Task: estimate the optB86b-vdW result for Au2AgSb in Amm2 (remark: doubtful).
Answer: D(E) averaged from about 0.2 eV below to about 0.2 eV above EF 0.320 states/eV per atom

Q: What does PBEsol give for AuCuSn2 in P-3m1 (+3% uniaxial strain along [0001])?
A: The D(E) averaged from about 0.2 eV below to about 0.2 eV above EF is 0.334 states/eV per atom, the Fermi velocity averaged over the Fermi surface is 11.04 10⁵ m/s and the uniaxial stress (+ tensile, − compressive) is 3.581 GPa.

Task: estimate the PW91 result for Cu2MnGaSe4 in I-4.
Answer: D(E) averaged from about 0.2 eV below to about 0.2 eV above EF 0.343 states/eV per atom, spin polarization near the Fermi level 99.51 % and largest single-site spin moment (m_max) 3.836 μ_B

Task: estimate the PBE result for Cr4TiVC4 in C2/m (on the lattice of Cr4HfVC4).
Answer: D(E) averaged from about 0.2 eV below to about 0.2 eV above EF 0.844 states/eV per atom, spin polarization near the Fermi level 36.09 % and largest single-site spin moment (m_max) 0.795 μ_B

Q: What does revTPSS give for PtNiGeSi in P21/m?
A: The D(E) averaged from about 0.2 eV below to about 0.2 eV above EF is 0.363 states/eV per atom.

Q: What does PW91 give for Mo6PtAl in Pm-3?
A: The D(E) averaged from about 0.2 eV below to about 0.2 eV above EF is 0.536 states/eV per atom.

Task: estimate the LDA+U result for Pb2FeBiO6 in Fm-3m (at 7.5 GPa) (remark: not the ground state).
Answer: D(E) averaged from about 0.2 eV below to about 0.2 eV above EF 0.197 states/eV per atom, spin polarization near the Fermi level 19.56 % and largest single-site spin moment (m_max) 3.320 μ_B

Task: estimate the PBEsol result for Ti4C3N in R-3m (on the lattice of Hf4C3N).
Answer: D(E) averaged from about 0.2 eV below to about 0.2 eV above EF 0.241 states/eV per atom

Task: estimate the PBE result for PtNi3Ge2Si2 in P4mm (-2% biaxial strain in the (001) plane).
Answer: D(E) averaged from about 0.2 eV below to about 0.2 eV above EF 0.321 states/eV per atom, energy relative to the unstrained structure 8.345 meV/atom and mean in-plane normal stress in the tension-positive convention -5.130 GPa

Task: estimate the r2SCAN result for Ba3Al2Si2 in Immm.
Answer: D(E) averaged from about 0.2 eV below to about 0.2 eV above EF 0.399 states/eV per atom

Q: What does PBEsol give for MnP-type NiSi in Pnma (+1% uniaxial strain along [001])?
A: The D(E) averaged from about 0.2 eV below to about 0.2 eV above EF is 0.301 states/eV per atom.

Task: estimate the PBE result for Cu3AuBr4 in I4/mmm (remark: doubtful).
Answer: D(E) averaged from about 0.2 eV below to about 0.2 eV above EF 0.227 states/eV per atom

Task: estimate the LDA result for GaAlNAs in R3m (+1.5% biaxial strain in the (0001) plane).
Answer: D(E) averaged from about 0.2 eV below to about 0.2 eV above EF 0.130 states/eV per atom

Task: estimate the PBEsol result for PbCd2S3 in Cmmm (on the lattice of BaCd2S3).
Answer: D(E) averaged from about 0.2 eV below to about 0.2 eV above EF 0.115 states/eV per atom

Task: estimate the PBEsol result for VHfSi2 in P21/m.
Answer: D(E) averaged from about 0.2 eV below to about 0.2 eV above EF 0.595 states/eV per atom

Q: What does LDA give for InBNP in P-6m2?
A: The D(E) averaged from about 0.2 eV below to about 0.2 eV above EF is 0.858 states/eV per atom.

Task: estimate the rev-vdW-DF2 result for ScCl2 in Fm-3m.
Answer: D(E) averaged from about 0.2 eV below to about 0.2 eV above EF 1.872 states/eV per atom and Fermi velocity averaged over the Fermi surface 1.176 10⁵ m/s

Task: estimate the PBE result for V2TaMoC4 in C2/m.
Answer: D(E) averaged from about 0.2 eV below to about 0.2 eV above EF 0.456 states/eV per atom

Q: What does PBEsol give for CaTiCd4Sb4 in P2/m (+2.4% uniaxial strain along [010], other dimensions held)?
A: The D(E) averaged from about 0.2 eV below to about 0.2 eV above EF is 0.461 states/eV per atom, the spin polarization near the Fermi level is 70.51 %, the largest single-site spin moment (m_max) is 1.251 μ_B, the energy relative to the unstrained structure is 3.273 meV/atom and the uniaxial stress (+ tensile, − compressive) is 1.872 GPa.

Task: estimate the LDA result for TaSnS2Se2 in P3m1.
Answer: D(E) averaged from about 0.2 eV below to about 0.2 eV above EF 0.346 states/eV per atom

Q: What does r²SCAN+SOC give for ordered Sn0.5Ge0.5 in P3m1 (-3.6% uniaxial strain along [0001])?
A: The D(E) averaged from about 0.2 eV below to about 0.2 eV above EF is 0.082 states/eV per atom.

Q: What does PBEsol give for GeO2 in Fm-3m?
A: The D(E) averaged from about 0.2 eV below to about 0.2 eV above EF is 0.106 states/eV per atom and the relative total energy (Fd-3m phase taken as zero) is 443.1 meV/atom.

Task: estimate the PBE result for Hg2SnSe2Te in P3m1 (at 1.5 GPa) (remark: doubtful).
Answer: D(E) averaged from about 0.2 eV below to about 0.2 eV above EF 0.233 states/eV per atom

Q: What does PBE give for PtPdSi2 in Pmc21 (+3% shear strain between [010] and [100])?
A: The D(E) averaged from about 0.2 eV below to about 0.2 eV above EF is 0.259 states/eV per atom, the energy relative to the unstrained structure is 3.187 meV/atom and the shear component of the stress tensor is 2.262 GPa.